Simulation summary

crystal	symmetry	functional	remark	result
CoCrFeO$_4$	P4$_1$22	HSE	-	calculated E$_{gap}$ 2.66 eV
Zr5As2Te4	R-3m	r²SCAN+rVV10	-	unscreened Drude plasma energy 2.00 eV; smallest principal Drude plasma energy ħω_p 1.05 eV; lowest bulk plasmon energy 17.92 eV; total solar absorptance of an opaque surface 48 %; visible transmittance T$_{vis}$ at a film thickness of 10 nm 29 %; bandwidth of hyperbolic dispersion 0.00 eV
Al$_2$NiPt$_3$Y$_2$	P3m1	r²SCAN	-	shortest Ni–Al distance 2.55 Å; shortest Pt–Al distance 2.55 Å; shortest Y–Pt distance 2.88 Å; shortest Y–Ni distance 2.92 Å
Sc5CuIn4	P4/mmm	r²SCAN	-	mean imaginary dielectric constant ε₂ due to interband transitions at wavelengths of 800 to 2500 nm 26
Ni3Zn2	R-3m	r²SCAN	-	unscreened Drude plasma energy 5.20 eV; smallest principal Drude plasma energy ħω_p 5.00 eV; lowest bulk plasmon energy 14.14 eV; Q$_{LSP}$ (−ε′/ε″) at 633 nm 0.36; total solar absorptance of an opaque surface 39 %; visible transmittance T$_{vis}$ at a film thickness of 10 nm 32 %
DyI$_6$K$_2$Tl	R3	r²SCAN+rVV10 shifted to the HSE06 gap	4f levels left out	absorption threshold for vertical transitions at α = 1 μm⁻¹ 3.97 eV; calculated onset–gap separation (E$_{onset}$ − E$_{gap}$) 0.12 eV; absorption threshold for vertical transitions at α = 10 μm⁻¹ 4.06 eV; α$_{dir}$(589 nm) 0.00 per μm; ideal PCE at 0.5 μm absorber thickness (direct transitions only) 0.0 %
AgHg$_2$O$_4$P	Pbam	r²SCAN	-	bulk modulus divided by modulus of rigidity 2.71; longitudinal sound velocity 3.62 km/s; shear wave velocity 1.80 km/s; average acoustic velocity 2.02 km/s; Debye temperature 241 K; theoretical minimum κ$_L$ 0.64 W m⁻¹ K⁻¹
monoclinic Cs₃LiU₂Se₆	C2/m	r²SCAN+rVV10	-	band center ε_4p − E$_F$ of occupied Se states -2.63 eV